Formula & Case & Method & Remark & XPS chemical shift ΔE$_b$ of the Ga 2p level relative to its mean in the defect-free film [eV] \\
\hline
amorphous InGaZnO$_4$ cooled from the melt at 270 K/ps & Ga atom (neighbours O at 1.85, 1.91, 1.96 and 2.06 Å; H at 1.67 Å; nearest metal Zn at 3.05 Å; 1.67 Å from the defect) at interstitial H (charge -1; as H on metal; nearest metals Ga at 1.7 Å, In at 2.3 Å, Ga at 2.5 Å, Ga at 2.6 Å and Zn at 3.1 Å) & r²SCAN ΔSCF & not checked against measurements; a learned potential made the glass; usually not the lowest form at this charge; without the cell's charged background, about 0.2 eV higher per unit of positive charge & -0.61 \\